Simulation summary

Compound  Case  Theory  Remark  Quadrupole coupling eQVzz/h of ⁹⁵Mo [MHz]
sapphire (aluminium oxide)  Mo at an interstitial site (Mo_i), charge +2, spin 1, about S6 symmetry, nucleus: Mo with 6 O at 2.07 Å and 2 Al at 2.30 Å, part of the defect and with the most spin  PBEsol on HSE06 geometries  not checked against measurements  2.03